DFT results

DFT-PBEsol run on Hf4CN (Cmmm), (010) slab, 15.1 Å slab finished: density of states within about 0.2 eV of the Fermi level = 0.602 states/eV per atom
vdW-DF run on AgCuGa2Se4 (I-4), neutral silver vacancy, relative to the pure elements, supercell of 32 atoms (remark: doubtful: it includes the strain energy of another functional's geometry) finished: defect formation energy = -0.72 eV
PBE+D3(BJ) run on Ga3Al3As2P4 (Cm) (remark: doubtful: it includes the strain energy of another functional's geometry) finished: energy of mixing from GaAlAs2 and GaAlP2 in the P1 structure = 7.077 meV/atom
r2SCAN+D3(BJ) run on Hf2TiS6 (C2/m), 2D sheet, 2-layer stack finished: hole mass (harmonic mean over directions) = 0.245 m_e
PBEsol+D3(BJ) run on LiBeAs (P4/nmm) finished: energy of formation = -0.50 eV per atom
rev-vdW-DF2 run on GeBi2Te4 (R3m) finished: lattice constant a = 4.353 Å, lattice constant c = 41.68 Å, density = 7.289 g/cm³, mean distance to the nearest neighbour = 3.041 Å, mean spacing of the layers = 13.89 Å [experiment: GeBi2Te4 (trigonal, R-3m): density = 7.512 g/cm³ (X-ray density)]
PET-OMat-S (machine-learned potential) run on Cd6S3Te2Se (P31m) finished: volume = 30.0 Å³ per atom
DFT-PBE run on CuZnS2 (P3m1), substitutional phosphorus on the sulfur site (next to 1 Cu and 3 Zn), biaxial ε∥ = +2% on (0001), 25% P finished: density of states within about 0.4 eV of the Fermi level = 0.665 states/eV per atom
WC run on ordered Hf0.5Ti0.5O2 (P21/m) finished: calculated band gap = 3.10 eV [experiment: Hf0.5Ti0.5O2 (orthorhombic, Pbcn): optical gap = 3.42 eV (film, as deposited, indirect allowed transition, XPS Hf:Ti 0.48:0.52, optical absorption)]
PW91 run on Na2LiGaAs2 (Cmce), neutral lithium-on-sodium antisite (site 2 of 2), relative to the pure elements, supercell of 24 atoms (remark: doubtful: it includes the strain energy of another functional's geometry) finished: defect formation energy = 0.06 eV
rev-vdW-DF2 run on CdFeCl4 (C2/m), sheet, 1 layer finished: energy of formation = -0.95 eV per atom
DFT-r2SCAN run on Ge3Si2C (P3m1), neutral oxygen in an interstitial position, 24-atom simulation cell finished: largest shift of a host atom = 0.432 Å
PET-OMAD-S (machine-learned potential) run on ordered Hf2.5Zr1.5CN3 (Pm) finished: volume = 11.8 Å³ per atom
DFT (LDA) run on KFe2As2 (I4/mmm), (101) slab, 7.2 Å slab (remark: doubtful: it includes the strain energy of another functional's geometry) finished: surface energy = 1.20 J/m²
HSE06@PBE run on Al5InN6 (P31m), (10-10) slab, 9.6 Å slab finished: ionization potential = 6.92 eV
WC run on chromium tribromide (CrBr3), 2D sheet finished: largest spin moment on one atom = 2.831 μB